Simulation summary

Task: estimate the revTPSS result for Ni4SnSi (space group P-6m2) (remark: doubtful: it includes the strain energy of another functional's geometry).
Answer: ΔHf -0.33 eV atom⁻¹

Task: estimate the PBEsol result for CaPbTi2O6 (space group Pmm2).
Answer: ΔHf -2.83 eV atom⁻¹

Q: What does PET-OMat-S (machine-learned potential) give for MgZnSeTe (space group R3m) (remark: without LO-TO splitting)?
A: The highest phonon wavenumber at q = 0 (without LO–TO splitting) is 257 cm-1.

Q: What does PBE give for KBiSn2O6 (space group Amm2) (+1% uniaxial strain along [010])?
A: The distance from K to its farthest first-shell neighbor is 3.594 Å and the average transverse strain is -0.256 %.

Task: estimate the SevenNet-0 (machine-learned potential) result for Y4AlN5 (space group I4/mmm).
Answer: volume 13.8 Å^3/atom

Task: estimate the PBE+U result for Na2Co2Nb4O13 (space group C2/m).
Answer: ΔHf -2.60 eV atom⁻¹

Q: What does SevenNet-l3i5 (machine-learned potential) give for FePtNi2 (space group R-3m) (+1% uniaxial strain along [0001])?
A: The energy relative to the unstrained structure is 1.053 meV per atom and the uniaxial stress σ (positive in tension) is 2.649 GPa.

Q: What does GW (G0W0@PBE) give for BaPbSn2O6 (space group Amm2)?
A: The theoretical minimum vertical band gap is 3.036 eV.

Task: estimate the MACE-MPA-0 (machine-learned potential) result for LaAuAl3 (space group I4mm) (at 3 GPa).
Answer: volume 20.3 Å^3/atom

Q: What does rev-vdW-DF2 give for Sn2Ge2SSeTe2 (space group Pm)?
A: The ΔHf is -0.26 eV atom⁻¹.

Task: estimate the PBE result for Hg2AsCl (space group P3m1) (same cell size and shape as Cd2AsCl) (remark: without LO-TO splitting).
Answer: highest phonon wavenumber at q = 0 (without LO–TO splitting) 185 cm-1

Task: estimate the PBEsol result for InAl2As2Sb (space group Imm2) (+0.8% uniaxial deformation along [010]).
Answer: volume 26.5 Å^3/atom